Computed values

formula; space group; method; a-axis lattice constant [angstrom]; b [angstrom]; c-axis lattice parameter [angstrom]
VSn2Sr2O6; Cmce; PBE+U; 5.270; 23.94; 5.642